Q: What does rev-vdW-DF2 give for CO2 adsorbed on Mo(110) precovered with 6.2 O per nm² (1.12 nm² cell)?
A: The nearest surface Mo distance from adsorbate O is 2.18 Å, the nearest surface Mo distance from adsorbate C is 2.11 Å and the d_max(O-C) within the adsorbate is 1.36 Å.

Q: What does rev-vdW-DF2//r2SCAN+rVV10 give for N2 adsorbed on hydroxylated monoclinic HfO2(-111), with 2.3 terminal OH and 2.3 bridging OH per nm² (coverage 0.76 per nm², intact) (remark: not checked against measurements)?
A: The adsorption energy E_ads (negative = exothermic) is -0.30 eV.

Task: estimate the r2SCAN+rVV10 result for benzotriazole adsorbed on Ru(0001), with a quarter layer of O in hcp hollows (2×2) (non-dissociative adsorption, θ = 0.99 nm⁻²).
Answer: substrate deformation energy E_def,sub 0.14 eV, adsorbate deformation energy 0.14 eV, interaction energy of the strained adsorbate and surface in the distortion/interaction analysis -2.19 eV and non-local dispersion part of the adsorption energy -0.58 eV

Q: What does DFT-HSE06 give for C on the Al site adjacent to N on the O site (CAl–NO) in α-aluminum(III) oxide (charge state -1, total spin 1/2, approximate point group C1) (remark: this charge is never the stable one)?
A: The spin population summed over all Al atoms is 0.08 electrons, the spin population summed over all C atoms is 0.64 electrons, the spin population summed over all N atoms is 0.10 electrons and the spin population summed over all O atoms is 0.18 electrons.

Q: What does r2SCAN ΔSCF on r2SCAN+rVV10 geometries give for a Cl atom (bonded to Sn) of intact adsorbed SnCl4 on bare NiSi (010) substrate (Pnma axes, b < a, c) (coverage = 0.89/nm2) (remark: not checked against measurements; the thin slab distorts; the surface is metastable, as it has a lower form; partly dissociated, with a bond stretched by over 18%; at best metastable, as a reacted form is lower)?
A: The ΔBE_initial(Cl 2p3/2) vs. Cl bonded to Sn in SnCl₄(g), with Φ of the adsorbate-free surface added is -0.90 eV.

Task: estimate the transition-state theory with Eckart tunneling on ωB97M-V//ωB97X-D3(BJ) result for the exchange reaction Ir(acac)(CO)₂ (g) + SiH₂Cl₂ (g) → IrCl(CO)₂ (g) + SiH₂ClOC(CH₃)(CHC(CH₃)(O)) (g) (acac: acetylacetonate) (remark: not checked against measurements).
Answer: log₁₀ reaction probability per collision (100 °C, high-pressure limit) -17.3, log₁₀ reaction probability per collision (200 °C, high-pressure limit) -14.9, log₁₀ reaction probability per collision (300 °C, high-pressure limit) -13.3 and log₁₀ reaction probability per collision (400 °C, high-pressure limit) -12.1

Task: estimate the PBEsol (partly with r2SCAN force constants) + T-matrix and Boltzmann transport result for Ir on the Ga site (IrGa) in GaN (gallium mononitride) (charge state +2, free-carrier scattering neglected, defect concentration 1 × 10²⁰ cm⁻³) (remark: the same calculation in r2SCAN missed its lab check on dopants that give free carriers; the defect's scattering is probably a little low; from a small supercell, whose images affect the defect strongly).
Answer: ⟨τph-def⁻¹⟩ at 1 THz (IFC perturbation only) 0.039 ns⁻¹, ⟨τph-def⁻¹⟩ at 1.5 THz (IFC perturbation only) 0.24 ns⁻¹, ⟨τph-def⁻¹⟩ at 2 THz (IFC perturbation only) 0.97 ns⁻¹, ⟨τph-def⁻¹⟩ at 3 THz (IFC perturbation only) 21 ns⁻¹, ⟨τph-def⁻¹⟩ at 4 THz (IFC perturbation only) 71 ns⁻¹ and ⟨τph-def⁻¹⟩ at 6 THz (IFC perturbation only) 48 ns⁻¹

Task: estimate the B2GP-PLYP-D3(BJ)//ωB97X-D3(BJ) result for the gas-phase dissociative electron attachment e⁻ + Ga(OEt) → Ga + OEt⁻ (remark: not checked against measurements).
Answer: 0 K thermochemical limit for the reaction 2.54 eV

Q: What does HSE06-D3(BJ)//r2SCAN+rVV10 give for the reaction Zn(acac)* + F* → Zn vacancy + ZnF(acac)(g) at a top Zn atom (originally bonded to 5 F) on ZnF2(110) (1.65 nm² cell) (remark: not checked against measurements)?
A: The ΔE_des of the etch product is 3.46 eV.

Task: estimate the PBEsol ΔSCF on HSE06 geometries result for a C atom (bonded to 1 H at 1.08 Å and 3 Si at 1.86 to 1.87 Å; bonded to the added H; 3.9 Å into the 4H-SiC from the interface) at a Si vacancy with added 4 H (charge 0; 1.9 Å into the 4H-SiC from the interface) in a stack of SiO₂ (nitrided) on SiC (4H polytype, (11-20) plane) (remark: atoms' shifts narrowly missed their lab check; one small model of the interface).
Answer: C 1s core-level shift (CLS) referenced to the same atom in the defect-free cell -0.03 eV, contribution of initial-state effects to the carbon 1s XPS shift compared with the same atom without the defect -0.26 eV and final-state component of the C 1s CLS vs. the same atom in the defect-free cell 0.23 eV

Q: What does rev-vdW-DF2//PBE0-D3(BJ) give for the gas-phase reaction Rh(EtCp)(chd) → Rh(cyclo[CH2CHCHCHCHCH]) + EtCpH (EtCpH: 1-ethylcyclopentadiene, chd: 1,3-cyclohexadiene) (remark: the same calculation in ωB97M-V missed its lab check on main-group barriers; the saddle lies below the separated products)?
A: The enthalpy barrier at 298 K for one step is 243.7 kJ/mol.

Q: What does PBE0-D3(BJ) give for gaseous Fe(C2Me2)(CO)4 (C2Me2: 2-butyne)?
A: The min. d(Fe-C) (central atom–ligand) is 1.770 Å, the maximum centre–ligand Fe–C bond distance is 2.085 Å, the IAO atomic charge at the Fe centre is 0.57 e and the q(Fe) of the central atom from Bader analysis is 0.74 e.